Simulation summary

Compound & Symmetry & Case & Functional & Theoretical band gap E$_{g}$ [eV] \\
\hline
K2CdSiTe4 & I-42m & +3.6% shear strain between [110] and [001] & r2SCAN & 1.43 \\
CaCdZnS3 & Cm & - & DD-r2SCANH & 3.85 \\
tetragonal HfMo$_{3}$CN$_{3}$ & P4mm, tetragonal & - & HSE06 & 0.00 \\
monoclinic YClBr$_{2}$ & C2/m, monoclinic & (001) in-plane biaxial strain of +2.25% & HSE06+D3 & 5.42 \\
trigonal Al$_{2}$CuRu$_{3}$ & P3m1, trigonal & constrained to the Ag$_{3}$CuAl$_{2}$ lattice & PBEsol & 0.00 \\
cubic NbAlSr$_{2}$O$_{6}$ & Fm$\bar{3}$m, cubic & +1% biaxial strain parallel to (110), zero out-of-plane strain & DD-r2SCANH & 5.40 \\
orthorhombic RbCsS$_{2}$ & Imm2, orthorhombic & - & HSE06 & 2.82 \\
rhombohedral AlZnNiLa & R3m, rhombohedral & - & HSE12+SOC & 0.00 \\
tetragonal AlScCu$_{2}$Se$_{4}$ & I$\bar{4}$2m, tetragonal & - & GW (G0W0 from HSE06) & 2.43 \\
tetragonal CoNiTa$_{4}$ & I422, tetragonal & under uniaxial strain of +0.5% in the [001] direction & BEEF-vdW & 0.00 \\
Cd6S2Te3Se & P1 & on the lattice of Hg6S2Te3Se & HSE06 & 1.41 \\
trigonal Zn$_{2}$HgTe$_{3}$ & P3m1, trigonal & - & DD-PBE0 & 0.77 \\